| Compound | Case | Method | Remark | Quadrupole coupling C_Q of ⁶⁷Zn [MHz] | Field-gradient asymmetry η |
|---|---|---|---|---|---|
| low-density non-crystalline InGaZnO4 (mass density 4.75 g/cm³) | Zn atom (bonded to 4 O; 3.56 Å from the defect) at interstitial H (charge -1; as H on metal; nearest metals Ga at 1.7 Å, In at 2.0 Å, In at 2.4 Å, In at 3.2 Å and Ga at 3.4 Å) | r2SCAN | such values missed their lab check; a learned potential made the glass; usually not the lowest form at this charge | 21.7 | 0.77 |